Simulation summary

We ran r2SCAN+rVV10 on the reaction Ga-O-H* + AlMe3 → Ga-O-AlMe2* + CH4 (next cycle's ligand exchange; following O-H* + GaMe3 → O-GaMe2* + CH4 and then O-GaMe2* + H2O → O-GaMe(OH)* + CH4 and then O-GaMe(OH)* + H2O → O-Ga(OH)2* + CH4; the grafted Ga is bonded to one O and one OH of the surface) on α-cristobalite SiO₂(101) surface with 4.9 single silanol groups/nm² (1.63 nm² surface cell) (remark: the starting surface has a lower form; charges from the smooth valence density) and found that its Bader partial charge q of the O reaction center in the transition state is -1.38 e, its Bader partial charge q of the H reaction center in the transition state is 0.47 e, its Bader partial charge q of the Al reaction center in the transition state is 2.34 e and its Bader partial charge q of the C reaction center in the transition state is -0.60 e.